First-principles data

BN (F-43m), Cu on B's site, charge -1, 1 unpaired electron
functional: r2SCAN
remark: rough, as its electronic state depends on the k-points
distance from Cu to N (the 4 nearest N): 1.81 Å